First-principles data

Fe7Co8Sb (iron cobalt antimonide) (space group Pm-3m)
functional: r²SCAN
theoretical electronic band gap: 0.00 eV

KMoReO6 (potassium molybdenum rhenium oxide) (space group P4_2/mmc), non-spin-polarized
functional: r²SCAN
theoretical electronic band gap: 0.00 eV

Y2O2Se (space group P-3m1)
functional: HSE
theoretical electronic band gap: 3.20 eV

CoMnPt2O6 (space group Cmmm)
functional: r²SCAN
theoretical electronic band gap: 0.00 eV

Li2SiAs2 (space group Fdd2)
functional: HSE
theoretical electronic band gap: 2.17 eV

CdSiF6 (space group R-3)
functional: HSE
theoretical electronic band gap: 7.42 eV

IrSbP (space group P2_12_12)
functional: HSE
theoretical electronic band gap: 0.69 eV

RbSc(SO4)2 (space group P-3)
functional: an optimally tuned hybrid with spin-orbit coupling
theoretical electronic band gap: 9.36 eV